Computed values

We ran DFT (r2SCAN) on a neutral C vacancy (site 3 of 5) in Zr2Ta2WC5 (space group Cm) (30-atom cell) and found that its average outward displacement of the defect's nearest neighbors is 0.111 angstrom and its maximum displacement of a host atom from its unrelaxed position is 0.147 angstrom.
When a neutral Sn vacancy in SnZrO3 (space group R-3) (40-atom cell) is calculated with r²SCAN+rVV10, the average outward displacement of the defect's nearest neighbors is 0.282 angstrom and the maximum displacement of a host atom from its unrelaxed position is 0.405 angstrom.
When neutral Ru on the Pt site (Ru$_{Pt}$) (5-fold site) in Pt$_3$RuCa$_2$Si$_4$ (space group P-4m2) (30-atom supercell) is calculated with DFT (r2SCAN), the average outward displacement of the defect's nearest neighbors is -0.054 angstrom and the maximum displacement of a host atom from its unrelaxed position is 0.067 angstrom.
We ran DFT (r2SCAN) on neutral Pd on the Cu site (Pd$_{Cu}$) (site 2 of 2) in Cu$_4$PdY$_5$ (space group P4/mmm) (40-atom supercell) and found that its average outward displacement of the defect's nearest neighbors is -0.001 angstrom and its maximum displacement of a host atom from its unrelaxed position is 0.027 angstrom.
We ran DFT (r2SCAN) on a neutral O vacancy (V$_{O}$) (site 2 of 2) in ordered Mg$_{0.5}$Zn$_{0.5}$O (space group Pmc2$_1$) (32-atom supercell) and found that its average outward displacement of the defect's nearest neighbors is -0.090 angstrom and its maximum displacement of a host atom from its unrelaxed position is 0.267 angstrom.
We ran DFT (r2SCAN) on a neutral Sb vacancy (V$_{Sb}$) in ZnYSbO (space group P4/nmm) (32-atom supercell) and found that its average outward displacement of the defect's nearest neighbors is -0.382 angstrom and its maximum displacement of a host atom from its unrelaxed position is 0.386 angstrom.
When a neutral Tl vacancy (V$_{Tl}$) in TlLiNa$_2$Cl$_6$ (space group R3) (40-atom supercell) is calculated with DFT (r2SCAN), the average outward displacement of the defect's nearest neighbors is -0.192 angstrom and the maximum displacement of a host atom from its unrelaxed position is 0.618 angstrom.
We ran DFT (r2SCAN) on neutral Pt on the Nb site (Pt$_{Nb}$) in PtRu$_2$Nb (space group P4/mmm) (32-atom supercell) and found that its average outward displacement of the defect's nearest neighbors is -0.014 angstrom and its maximum displacement of a host atom from its unrelaxed position is 0.042 angstrom.
When a neutral N vacancy (V$_{N}$) (site 2 of 4) in MoZr$_2$N$_3$ (space group C2/m) (36-atom supercell) is calculated with DFT (r2SCAN), the average outward displacement of the defect's nearest neighbors is 0.015 angstrom and the maximum displacement of a host atom from its unrelaxed position is 0.082 angstrom.
When a neutral Bi vacancy (V$_{Bi}$) in BiPtHf$_6$ (space group Pm-3) (32-atom supercell) is calculated with DFT (r2SCAN), the average outward displacement of the defect's nearest neighbors is -0.034 angstrom and the maximum displacement of a host atom from its unrelaxed position is 0.037 angstrom.
We ran DFT (r2SCAN) on a neutral Fe-on-Ge antisite in Mn4FeGe3 (space group P-31m) (32-atom cell) and found that its average outward displacement of the defect's nearest neighbors is -0.029 angstrom and its maximum displacement of a host atom from its unrelaxed position is 0.183 angstrom.
We ran DFT (r2SCAN) on neutral Ru on the W site (Ru$_{W}$) in RuWTi$_2$ (space group P4/mmm) (32-atom supercell) and found that its average outward displacement of the defect's nearest neighbors is -0.037 angstrom and its maximum displacement of a host atom from its unrelaxed position is 0.049 angstrom.